The band of the bend of SiH bonded to three Si (2 modes per cell) at the reacting site after the step Si2H6(g) → Si2H5* + H* (at neighbouring atoms of two dimers in one row (bare Si and bare Ge)) on clean Si(001)-2×1 (2.4 nm² cell) was studied in r²SCAN+rVV10 (remark: the product may have lower forms), where its harmonic wavenumber of the band's lowest mode equals 619 cm-1 and its harmonic wavenumber of the band's highest mode equals 630 cm-1.

The band of the bend of OH bonded to Si (2 modes per cell) at the reacting site after the step O-H* + Si(nPr)Cl3 → O-Si(nPr)Cl2* + HCl on low-cristobalite SiO2(101) (single-silanol coverage: 4.9 nm⁻²) (supercell cross-section 1.6 nm²) was studied in r²SCAN+rVV10 (remark: such values missed their lab check in r2SCAN+rVV10; the product may have lower forms; less sure, as it couples to atoms that were held), where its harmonic wavenumber of the band's lowest mode equals 843 cm-1 and its harmonic wavenumber of the band's highest mode equals 860 cm-1.

The band of the bend of GeH bonded to three Ge (8 modes per cell) at the reacting site before the step Ge-H* + Hf(NMe2)4 → Ge-Hf(NMe2)3* + HNMe2 on H/Ge(100)-(2×1) at 1 ML coverage (one H on each dimerized Ge) (supercell cross-section 1.3 nm²) was studied in r²SCAN+rVV10, where its harmonic wavenumber of the band's lowest mode equals 541 cm-1 and its harmonic wavenumber of the band's highest mode equals 562 cm-1.

Within r²SCAN+rVV10, the band of the Si-N stretch of NH2 bonded to Si (mixed with the motion of the slab's own bonds; 2 modes per cell) at the reacting site before the step N-H* + SiMe2(NMe2)2 → N-SiMe(NMe2)2* + CH4 on β-Si3N4(0001) with 6.0 NH2/nm² and 6.0 NH/nm² (supercell cross-section 1.5 nm²) (remark: such values missed their lab check in r2SCAN+rVV10) is found to have a harmonic wavenumber of the band's lowest mode of 834 cm-1, a harmonic wavenumber of the band's highest mode of 842 cm-1, a harmonic wavenumber (as seen by a field normal to the surface) of 842 cm-1 and a harmonic wavenumber (as seen by a field parallel to the surface) of 836 cm-1.